Simulation summary

According to LAK on r2SCAN geometries, an In atom (bonded to 5 O; 3.99 Å from the defect) at interstitial H (charge -1; as a hydroxyl; nearest metals In at 2.6 Å, Ga at 2.6 Å, In at 2.6 Å, Ga at 2.9 Å and Ga at 3.3 Å) in a-InGaZnO (In:Ga:Zn = 1:2:1) (remark: such values missed their lab check, which had only other elements; a learned potential made the glass; metals trap two of the electrons, and in HSE06 such forms are almost never as stable as charge +1; includes a lasting rearrangement of the glass) has a quadrupole coupling C_Q of ¹¹⁵In of -158 MHz. At the r2SCAN-D4//ωB97X-D3(BJ) level, the gas-phase dissociation BMe3(PH3) → BMe2(PH3) + CH3 (remark: not checked against measurements) shows a bond dissociation energy at 0 K of 3.15 eV. According to PBEsol on rescaled r2SCAN geometries, an unsupported 1.09-nm-thick nanosheet with (010) faces, made of SiTi in #62 (6 ML thick) (remark: not checked against measurements) has an excess energy over the bulk crystal (0 K) of 0.366 eV/atom and an excess energy per nominal surface area (0 K) of 2.19 J/m². According to rev-vdW-DF2//r2SCAN+rVV10, an inhibitor layer of butanal (bound by butanal → C4H7O* + ½ H2) on bare (0001) face of cobalt (1.47 nm² surface unit cell) (remark: r2SCAN+rVV10 missed its lab check on layers' densities and losses) has a reaction energy per added molecule (from 0 to 0.7 per nm²) of -0.88 eV, a reaction energy per added molecule (from 0.7 to 1.4 per nm²) of -0.96 eV, a reaction energy per added molecule (from 1.4 to 2 per nm²) of -0.73 eV, a reaction energy per added molecule (from 2 to 2.7 per nm²) of -0.92 eV, a reaction energy per added molecule (from 2.7 to 3.4 per nm²) of -0.90 eV and a reaction energy per added molecule (from 3.4 to 4.1 per nm²) of -1.09 eV. At the rev-vdW-DF2 level, the surface reaction cyclo[CH(SiI)CHCHCHCH]* → cyclo[CH(Si)CHCHCHCH]* + I* over the Si-terminated (10-12) plane of TaSi2 (remark: the barrier may be too low, as DFT didn't follow the whole path) shows a I-Si distance in the transition state (breaking bond) of 3.61 Å, a magnitude of the transition state's imaginary frequency (rigid slab) of 12 cm-1, a net Bader charge on the adsorbate in the transition state of -1.76 e and a zero-point correction to the forward barrier of -0.01 eV. At the DFT (r2SCAN) level, Ge on In's site in zinc-blende InAs in F-43m (charge +1) (remark: the host's gap nearly or wholly closes in this functional) shows a stretching force constant between Ge and As (the 4 nearest As) of 5.0 eV/Å². At the DFT (r2SCAN) level, a Ga atom (bonded to 4 O; 3.72 Å from the defect) at interstitial H (charge -1; as a hydroxyl; nearest metals Ga at 2.5 Å, Ga at 2.5 Å, Ga at 2.7 Å, Ga at 3.0 Å and Ga at 3.1 Å) in a-InGaO (In:Ga = 1:5) (remark: not checked against measurements; a learned potential made the glass; metals trap two of the electrons, and in HSE06 such forms are almost never as stable as charge +1; includes a lasting rearrangement of the glass; without the cell's charged background, about 0.2 eV higher per unit of positive charge; with the core hole its sign may differ) shows an initial-state Ga 1s binding-energy shift (relative to its element's mean in the defect-free film) of 0.07 eV and an initial-state Ga 1s binding-energy shift (relative to the same atom without the defect) of -0.28 eV. According to DFT (r2SCAN), a silicon-for-oxygen substitution in alpha-Al2O3 in #167 has a Bader charge of the Si atom (defect charge -2) of -2.74 e.